First-principles data

| crystal | case | method | remark | result |
|---|---|---|---|---|
| NO adsorbed on Si(100)-(2×1), with one Cl on each dimer atom | coverage 0.85 per nm², intact | r2SCAN+rVV10 | not checked against measurements; the gap nearly closes, so it's sensitive to the cell and method; at best metastable, as a reacted form is lower in r2SCAN+rVV10 | E_slab+ads − E_slab − E_ads,free -0.11 eV |
| aniline adsorbed on α-quartz SiO2(0001) with 9.7 geminal silanols per nm² | coverage 0.70 × 10¹⁴ cm⁻², molecular state | RPBE-D3//r2SCAN+rVV10 | the same calculation in r2SCAN+rVV10 missed its lab check | E_slab+ads − E_slab − E_ads,free -0.58 eV |
| Ru(C6H6)(chd) adsorbed on Ru(0001) precovered with 1.3 chd per nm² | 1.59 nm² cell, chd: 1,3-cyclohexadiene | optB88-vdW//rev-vdW-DF2 | the same calculation in rev-vdW-DF2 missed its lab check on clean surfaces; the search may have missed a lower arrangement of the layer | chemisorption or physisorption energy (negative if bound) -1.24 eV; shift in adsorption energy vs. the clean surface (positive if weaker) 0.41 eV |
| EtOH adsorbed on fluorinated monoclinic HfO2(001), with 7.6 bridging F per nm² | coverage 0.95 × 10¹⁴ cm⁻², molecular state | RPA+rSE@PBEsol//r2SCAN+rVV10 | not checked against measurements; one of several forms of this termination; the surface is metastable, as it has a lower form | E_slab+ads − E_slab − E_ads,free -1.61 eV |
| EtSH adsorbed on bare β-Mo2N(001) | coverage 0.69 × 10¹⁴ cm⁻², molecular state | vdW-DF2 | the same calculation in r2SCAN+rVV10 missed its lab check; the surface is metastable, as it has a lower form; at best metastable, as a reacted form is lower in r2SCAN+rVV10 | E_slab+ads − E_slab − E_ads,free -0.89 eV |
| SiPh(OMe)3 adsorbed on hydroxylated α-Al2O3(0001), with 15.3 bridging OH per nm² | coverage 0.73 × 10¹⁴ cm⁻², molecular state | HSE06-D3//r2SCAN+rVV10 | not checked against measurements | E_slab+ads − E_slab − E_ads,free -1.26 eV |
| acetylacetone (enol) adsorbed on chlorinated rutile TiO2(110), with 2.6 terminal Cl and 2.6 bridging Cl per nm² | coverage 0.87 × 10¹⁴ cm⁻², molecular state | r2SCAN+rVV10 | not checked against measurements; depends on the slab's thickness | E_slab+ads − E_slab − E_ads,free -1.60 eV |
| N2H4 adsorbed on O-precovered Mo(110) with 8.0 O atoms per nm² | simulation cell of 1.12 nm² in the surface plane | RPBE//rev-vdW-DF2 | the same calculation in rev-vdW-DF2 missed its lab check on clean surfaces | chemisorption or physisorption energy (negative if bound) -0.79 eV; shift in adsorption energy vs. the clean surface (positive if weaker) 0.13 eV |
| H2O adsorbed on bare β-Si3N4(10-10) | coverage 0.76 per nm², intact | RPA@PBEsol//r2SCAN+rVV10 | not checked against measurements | E_slab+ads − E_slab − E_ads,free -1.35 eV |
| Cu(iPr-amd) adsorbed on Al-terminated θ-CuAl2(001) | iPr-amd: N,N'-diisopropylacetamidinate | RPBE//rev-vdW-DF2 | the same calculation in rev-vdW-DF2 missed its lab check | chemisorption or physisorption energy (negative if bound) -2.87 eV; reaction energy to form it from solid copper and gaseous CH4, NH3 and H2 7.99 eV |
| cyclo[CH2CH2CH2CH2CHCH] adsorbed on Si-terminated C49-TiSi2(021) (axes a < c < b) | - | rev-vdW-DF2 | this method missed its lab check | chemisorption or physisorption energy (negative if bound) -1.18 eV; formation energy referenced to gas-phase CH4 and H2 4.04 eV |
| NH2 on fluorinated m-ZrO2(-111), surface F density 18.0 × 10¹⁴ cm⁻² | coverage 0.75 × 10¹⁴ cm⁻², molecular state | rev-vdW-DF2//r2SCAN+rVV10 | not checked against measurements; the surface is metastable, as it has a lower form | E_slab+ads − E_slab − E_ads,free -0.98 eV |